## HfO2 (hafnium(IV) oxide) in Pca21, Sc-Ta pair (Sc(Hf)–Ta(Hf)), charge -1, spin 1/2, about C1 symmetry, nucleus: Ta with 7 O at 1.98 to 2.33 Å, part of the defect and with the most spin
DD-PBE0 on HSE06 geometries results
remark: transition-metal guests' couplings missed their lab check; much of the isotropic part may be the PAW potential's error; the PAW potential made test molecules' isotropic parts too large; the electron may be partly the host's own; the orbital term is left out, and may be large; the isotropic part lacks core polarization
isotropic hyperfine coupling constant of ¹⁸¹Ta: -538 MHz